Task: estimate the rSCAN result for LiCa₂AgCl₆ (R3) (biaxially strained by -1% in the (0001) plane) (remark: doubtful).
Answer: hole mass (harmonic mean over directions) 3.894 m_e

Task: estimate the PBEsol result for Ba₃SnTe₄ (Pmm2).
Answer: hole mass (harmonic mean over directions) 0.459 m_e, shear modulus (Hill average) 15.33 GPa, Young's modulus (Hill average) 39.51 GPa, Poisson's ratio (Hill average) 0.289 and longitudinal speed of sound in a polycrystal 3.089 km/s

Task: estimate the mBJ result for Mg₇S₅Se₂ (R3̄m) (biaxially strained by -0.8% in the (0001) plane).
Answer: hole mass (harmonic mean over directions) 0.607 m_e

Q: What does LDA give for LiNa₂VSe₄ (I4̄2m)?
A: The hole mass (harmonic mean over directions) is 0.663 m_e.

Q: What does LDA give for a two-dimensional (2D) nanosheet of PbFCl?
A: The hole mass (harmonic mean over directions) is 0.847 m_e and the mean in-plane Young's modulus of the sheet is 56.22 N/m.

Task: estimate the SCAN result for Ca₆HfS₈ (Fm3̄m).
Answer: hole mass (harmonic mean over directions) 0.688 m_e

Task: estimate the rev-vdW-DF2 result for SO₂ (Cc).
Answer: hole mass (harmonic mean over directions) 4.621 m_e

Task: estimate the mTASK result for LaPtSbO₆ (P312) (remark: doubtful).
Answer: hole mass (harmonic mean over directions) 2.264 m_e

Q: What does LDA give for CuAlF₄ (P4̄3m) (under 4 GPa) (remark: doubtful)?
A: The hole mass (harmonic mean over directions) is 7.255 m_e.

Q: What does HSE06 give for La2AgAuO4 (P-1) (+2% uniaxial strain along [010], other dimensions held) (remark: doubtful)?
A: The hole mass (harmonic mean over directions) is 0.878 m_e.

Task: estimate the MVS result for K₂HgSiTe₄ (I4̄2m) (remark: doubtful).
Answer: hole mass (harmonic mean over directions) 0.878 m_e

Task: estimate the mTASK result for SrCaZr₂O₆ (P4/mmm) (remark: doubtful).
Answer: hole mass (harmonic mean over directions) 1.331 m_e